Simulation summary

LAK run on AsI3 (R-3) finished: calculated band gap E_g = 2.40 eV [expt.: band gap = 2.08 eV (293 K, indirect, optical absorption)]
vdW-DF3-opt2 run on Ca2Fe2O5 (Pnma) finished: calculated band gap E_g = 0.15 eV